DFT results

Ag3SbBr8 (R-3m) | r²SCAN+rVV10 | formation energy per atom -0.42 eV atom⁻¹
MnAl0.25Mg0.75Ge (P4/nmm), disordered solid solution | DFT (r2SCAN) | formation energy per atom -0.25 eV atom⁻¹
RaPb2I6 (C2/m) | r²SCAN+rVV10 | formation energy per atom -1.12 eV atom⁻¹
Mo15S19 (P63/m) | DFT (r2SCAN) | formation energy per atom -0.75 eV atom⁻¹
GdYBiO2 (I4/mmm), random alloy | DFT (r2SCAN) | formation energy per atom -2.90 eV atom⁻¹
Sc0.5Hf0.5Ru (Pm-3m), disordered solid solution | DFT (r2SCAN) | formation energy per atom -0.76 eV atom⁻¹
MnP-type ruthenium monophosphide | DFT (r2SCAN) | formation energy per atom -0.63 eV atom⁻¹
Bi2S1.5Se1.5 (Pnma), disordered solid solution | r²SCAN+rVV10 | formation energy per atom -0.43 eV atom⁻¹
PtSnO4 (C2/m) | r²SCAN+rVV10 | formation energy per atom -1.18 eV atom⁻¹
Ti5CN4 (Immm) | DFT (r2SCAN) | formation energy per atom -1.77 eV atom⁻¹
Mg3NiO4 (Pm-3m) | r²SCAN+U | formation energy per atom -2.61 eV atom⁻¹
Y1.25Lu3.75Ge3 (P63/mcm), disordered solid solution | DFT (r2SCAN) | formation energy per atom -0.88 eV atom⁻¹
BaMg2Si2 (I4/mmm) | DFT (r2SCAN) | formation energy per atom -0.40 eV atom⁻¹
Lu0.75Bi0.25VO4 (I41/a), disordered solid solution | DFT (r2SCAN) | formation energy per atom -2.94 eV atom⁻¹
FeSi0.233Ti0.767 (Pm-3m), random alloy | DFT (r2SCAN) | formation energy per atom -0.31 eV atom⁻¹
GdBiO4 (C2/c) | DFT (r2SCAN) | formation energy per atom -2.15 eV atom⁻¹